Computed values

crystal & space group & case & functional & remark & result \\
\hline
ordered Fe$_2$As$_{0.5}$P$_{0.5}$ & P4mm & - & rev-vdW-DF2 & not the ground state; doubtful: it includes the strain energy of another functional's geometry & formation energy -0.24 eV/atom \\
CdCuSe$_2$ & R3m & (11$\bar{2}$0) slab, 8.0 Å thin film & DFT (PBE) & - & density of states within about 0.2 eV of the Fermi level 0.588 states/eV per atom \\
CsBa$_2$PI$_2$ & P$\bar{6}$m2 & - & r2SCAN meta-GGA & - & computed widest gap near the Fermi level 1.365 eV; computed gap between filled and empty levels 1.365 eV \\
TiWO$_5$ & Pmc2$_1$ & neutral O vacancy defect ($\mathrm{v_{O}}$) (site 5 of 5), cell size N$_{atoms}$ = 28 & DFT (PBE) & - & computed gap between filled and empty levels 0.000 eV \\